compound	system	theory	remark	formation energy relative to 0.25 perovskite SrTiO3 + 0.75 perovskite SrHfO3 [meV per formula unit]
a (111) superlattice of perovskite SrTiO3 and SrHfO3	1 and 3 cation planes in turn, stress-free	HSE06 on r2SCAN+rVV10 geometries	not checked against measurements	54.3